Simulation summary

rhombohedral Pb₂ZnTe₃ [No. 160]; r2SCAN with spin-orbit coupling; uniaxial spin fraction at the CB edge (r2SCAN) 93 %; r2SCAN spin splitting at the conduction band minimum 88 meV; single-axis spin fraction at the valence band edge in r²SCAN 50 %; r2SCAN spin splitting at the valence band maximum 264 meV; linear spin-splitting coefficient at the conduction band minimum (r2SCAN) 1.58 eV Å
monoclinic BiCuHgS₃ [No. 7]; r2SCAN with spin-orbit coupling; uniaxial spin fraction at the CB edge (r2SCAN) 95 %; r2SCAN spin splitting at the conduction band minimum 46 meV; r2SCAN spin splitting at the valence band maximum 65 meV; r2SCAN Rashba coefficient αR at the CBM 0.30 eV Å; valley splitting Δv of the valence band edge at the r²SCAN level 65 meV